A defect pair of gallium-site cadmium and gallium-site calcium (Cd_{Ga}–Ca_{Ga}) in wurtzite GaN [P63mc] (charge +1, spin 3/2, about C1 symmetry, nucleus: N with 3 Ga at 1.96 to 1.98 Å and 1 Ca at 2.26 Å, with the most spin) was studied in r2SCAN on HSE06 geometries (remark: a state with opposed spins is lower; the ground state is unsure; in a test radical the isotropic part was over 25% off the all-electron value), where its isotropic ¹⁴N hyperfine coupling a equals 13.5 MHz and its axial ¹⁴N hyperfine coupling b (A∥ = a + 2b) equals 9.64 MHz.
Cobalt diffusing interstitially in ZrC [Fm-3m] was studied in r2SCAN, where its Bader charge of Co (in the lowest state) equals 0.25 e, its magnetic moment of Co (in the lowest state) equals 1.45 μB, its relaxation volume (in the lowest state) equals 15.9 Å³, its shortest Co-C distance (in the lowest state) equals 2.02 Å and its shortest Co-Zr distance (in the lowest state) equals 2.32 Å.
An H atom (neighbours Zn at 1.72 Å (which has 3 O), Zn at 1.73 Å (3 O); nearest O at 2.54 and 2.77 Å) at an O vacancy holding one H (charge 0; as H on metal; the missing O was bonded to 1 In, 1 Ga and 2 Zn; nearest metals Ga at 1.8 Å, Zn at 1.9 Å, Zn at 2.2 Å, In at 2.4 Å and Zn at 3.4 Å) in amorphous InGaZnO4 quenched at 270 K/ps was studied in HSE06 on r2SCAN geometries (remark: not checked against measurements; a learned potential made the glass; it may ionize in a larger cell; this form is never the stable one in HSE06), where its isotropic ¹H hyperfine coupling equals 97 MHz, its principal ¹H hyperfine value (smallest in size) equals 93.0 MHz, its principal ¹H hyperfine value (middle in size) equals 95.0 MHz and its principal ¹H hyperfine value (largest in size) equals 104 MHz.
Within r2SCAN+rVV10, initially bare diamond(100), with symmetric dimers (2×1), after adsorbing 1.0 HCl per nm² (simulation cell with a 1.01 nm² cross-section parallel to the surface) (remark: r2SCAN+rVV10's magnetism here may be an artefact; this method missed its lab check on level shifts) is found to have a highest occupied level of the slab's upper half (relative to vacuum) of -5.92 eV and a lowest unoccupied level of the slab's upper half (relative to vacuum) of -4.01 eV.
Within optB88-vdW on rev-vdW-DF2 geometries, an ordered monolayer of the thiol C8H18S (R-SH → RS* + ½ H2, R = octyl) on adsorbate-free Pd(111) surface (areal density 5.09 nm⁻², 1-molecule supercell) (remark: not checked against measurements; r2SCAN+rVV10's magnetism here may be an artefact) is found to have a reaction energy per molecule (from the uncoated surface and the gas, negative if favourable) of -2.22 eV.
Within r2SCAN+rVV10, a surface N atom (bonded to 3 Ti; accepting an H bond from N; 0.1 Å below the adsorbate-free surface's top heavy atom) beside reacted NH2 (turned into NH3 (with H from the slab, with no bond to the surface)) on NH-terminated TiN(111) (1 ML of NH on the sites of the next N layer) (θ = 1.08 nm⁻²) (remark: an idealized termination; other products may be lower) is found to have a shortest bond length N-Ti of 1.91 Å, a longest bond length N-Ti of 1.93 Å and a hydrogen-bond length from H to its acceptor (accepted from N) of 2.08 Å.
Within PBEsol on r2SCAN+rVV10 geometries, a free-standing (110) film of 6 cation layers cut from rutile (P42/mnm) TiO2 (2×1 cell, bare, doped with 2 Y for Ti and 1 O vacancy per 38 Å² cell, dopants in the middle layers) (remark: not checked against measurements) is found to have a solution energy (taking up bixbyite Y2O3 and giving off rutile TiO2) of 0.684 eV per Y and a magnitude of the change on doping in the vacuum-level step of 0.67 eV.
Within LDA, polar orthorhombic (Pca21) Hf0.25Zr0.75O2 with Al on 12.5% of the cation sites and compensating vacancies on 3.12% of the O sites (stress-free, one quasi-random Zr21Hf7Al4O62 cell, single domain, axis 1 the long one and 3 along the polarization as counted from fluorite) (remark: not checked against measurements; a more distorted form of the stress-free polar phase is lower) is found to have a piezoelectric constant e31 of -0.50 C/m², a piezoelectric constant e32 of -1.35 C/m², a piezoelectric constant e15 of 0.11 C/m² and a piezoelectric constant e24 of 0.73 C/m².
Within DD-PBE0 on HSE06 geometries, a defect pair of germanium-site aluminum and germanium-site aluminum (Al_{Ge}–Al_{Ge}) in rutile GeO2 (charge -1, spin 1/2, about Cs symmetry, nucleus: O with 3 Ge at 1.89 to 1.90 Å, 2.66 Å from the atom with the most spin, mean of 2 alike) is found to have an isotropic ¹⁷O hyperfine coupling a of -2.60 MHz, an axial ¹⁷O hyperfine coupling b (A∥ = a + 2b) of -4.24 MHz, a quadrupole coupling eQVzz/h of ¹⁷O of 7.73 MHz and a net spin on the atom (in its Voronoi cell) of 0.020 electrons.
Within r2SCAN+rVV10, the etch step (*Si)SiCl3 + HCl(g) → *SiH + SiCl4(g) (HCl breaking the last Si-Si back bond; once the site has reacted with 2 HCl) on Si0.5Ge0.5(100)-(2×1), with one Cl on each dimer atom (at the Si that starts bonded to Cl at 2.04, Cl at 2.04, Cl at 2.04 and Si at 2.38 Å, whose 2.38 Å bond breaks, 1.22 nm² cell) (remark: this method missed its lab check on barriers; a higher saddle may lie on the way; a lower path may exist; includes the strain of a crowded layer; may include the relief of strain in an etched pit; one random arrangement of the alloy) is found to have a reverse barrier (from the adsorbed products) of 3.43 eV.
Ge–Ge oxidation in GeH2(GeH3)–GeH3 (Ge cluster model) by CH3CO3H(aq) (single-step oxidation in 1 M etchant, 3 extra water molecules treated explicitly) was studied in ωB97M-V/C-PCM//B3LYP-D4 (remark: this method missed its lab check; the change with temperature is unreliable; probably too high, as this functional overestimates saddles with a long O-O bond; ωB97M-V's barriers for Ge and SiGe are far above those from measured etch rates), where its log10 of the Eyring rate per bond in s⁻¹ (80 °C, 1 mol/L of etchant) equals -12.3.
Within PBEsol on HSE06 geometries, a defect pair of aluminum-site zirconium and oxygen-site chlorine (Zr_{Al}–Cl_{O}) in alpha-Al2O3 [R-3c] (charge 0, spin 1, about C1 symmetry, nucleus: O with 3 Al at 1.78 to 1.92 Å and 1 Zr at 2.11 Å, 2.11 Å from the atom with the most spin) (remark: the ground state is unsure) is found to have an isotropic ¹⁷O hyperfine coupling a of 0.68 MHz, an axial ¹⁷O hyperfine coupling b (A∥ = a + 2b) of 2.53 MHz and a net spin on the atom (in its Voronoi cell) of 0.108 electrons.